Formula; Symmetry; Case; Method; Remark; E_surf [J/m²]; experiment
wurtzite CdTe; P6_3mc; (11-20)-oriented surface, 11.5 Å slab; PBEsol; -; 0.24; -
rock-salt CaO; Fm-3m; (001) surface, 11.9 Å film; PBEsol; -; 0.72; CaO (Fm-3m): mean surface energy 1.3 J/m²
O8TiV3; Immm; (001)-oriented surface, 9.8 Å slab; SevenNet-0 (machine-learned potential); -; 0.49; -
half-Heusler PtSnZr; -; (110)-oriented surface, 6.8 Å slab; r2SCAN; -; 1.92; -
WSiGe; Pmmn; (010) surface, 8.1 Å film; LDA; doubtful: it includes the strain energy of another functional's geometry; 2.23; -
rutile GeO2; P42/mnm; (100) surface, 11.2 Å film; LDA; -; 1.34; -
Ba2N; R-3m; (11-20)-oriented surface, 3.9 Å slab; PET-OMat-S (machine-learned potential); -; 0.11; -
2H-AsIn; -; (11-20)-oriented surface, 10.7 Å slab; r2SCAN+D3(BJ); doubtful: it includes the strain energy of another functional's geometry; 0.63; AsIn (F-43m): surface energy 0.43 J/m² (single crystal, (110) face, indentation)
B20 AlPt; P2_13; (001)-oriented surface, 4.9 Å slab; PET-OMAD-S (machine-learned potential); -; 1.55; -
CdO; Fm-3m; (110)-oriented surface, 5.0 Å slab; WC; doubtful: it includes the strain energy of another functional's geometry; 1.42; CdO (Fm-3m): mean surface energy 0.5 J/m² (rough surface enthalpy from heat of dissolution of powder, heat of solution calorimetry)
Hf2MgO5; Cmcm; (001)-oriented surface, 15.5 Å slab; rSCAN; doubtful: it includes the strain energy of another functional's geometry; 1.94; -
CdHgSe2; P3m1; (11-20)-oriented surface, 4.4 Å slab; SevenNet-0+D3(BJ) (machine-learned potential); -; 0.30; -
Li; Fm-3m; (110)-oriented surface, 10.7 Å slab; PBE; doubtful: it includes the strain energy of another functional's geometry; 0.53; -
FeMn; P4/mmm; (110)-oriented surface, 6.9 Å slab; MACE-MPA-0 (machine-learned potential); -; 2.81; -
GaInN2; I-42d; (110)-oriented surface, 6.8 Å slab; LDA; doubtful: it includes the strain energy of another functional's geometry; 1.74; -
AlAs3GaIn; P3m1; (11-20)-oriented surface, 4.1 Å slab; MACE-MPA-0+D3(BJ) (machine-learned potential); -; 0.70; -
B2 AlCo; -; (110)-oriented surface, 6.0 Å slab; r2SCAN; doubtful: it includes the strain energy of another functional's geometry; 2.48; -
H3Li2Na; P-3m1; (10-10)-oriented surface, 5.3 Å slab; MACE-MPA-0+D3(BJ) (machine-learned potential); -; 0.93; -
MnP-type GePd; Pnma; (010)-oriented surface, 8.9 Å slab; CHGNet 0.3.0 (machine-learned potential); -; 0.61; -
Mn3Sn; P6_3/mmc; (0001)-oriented surface, 8.5 Å slab; PBEsol; -; 1.90; -
CoNiSi2; Pmn2_1; (010)-oriented surface, 15.4 Å slab; LDA; -; 3.09; -
Hf2Ni3Si4; Cmce; (110)-oriented surface, 9.6 Å slab; PET-OMat-S (machine-learned potential); -; 1.85; -
MgO2Zn; C2/m; (100)-oriented surface, 6.4 Å slab; PBE; -; 0.74; -
K5Cl3Br2; R-3m; (11-20) surface, 6.8 Å film; PET-MAD-S 1.6+D3(BJ) (machine-learned potential); -; 0.37; -
MoGeSi; Cmmm; (010) surface, 4.0 Å film; PBEsol; doubtful: it includes the strain energy of another functional's geometry; 2.08; -
GePbSSe; Pmn2_1; (100)-oriented surface, 8.0 Å slab; PBE; -; 0.21; -
B4N3P; Cm; (010)-oriented surface, 6.8 Å slab; MS2; doubtful: it includes the strain energy of another functional's geometry; 0.50; -
Al2CuRu; Cmme; (110)-oriented surface, 6.4 Å slab; r2SCAN; doubtful: it includes the strain energy of another functional's geometry; 1.80; -
S-phase Al2CuMg; -; (001)-oriented surface, 7.0 Å slab; PET-OMat-S (machine-learned potential); -; 1.36; -
AgTaO3; R-3c; (11-20) surface, 8.2 Å film; MACE-MPA-0 (machine-learned potential); -; 0.86; -
HfO4Zr; P2_1/m; (010)-oriented surface, 3.6 Å slab; PBE; -; 0.80; -
CuAl3; C2/m; (010) surface, 4.2 Å film; EAM (force field); -; 1.34; -